Simulation summary

Within HISS, Ni3Al2AgCu9 (space group Cm) (remark: doubtful: it includes the strain energy of another functional's geometry) is found to have an enthalpy of mixing ΔH_mix from the R3m end members NiAgCu3 and NiAlCu3 of 37.48 meV/atom.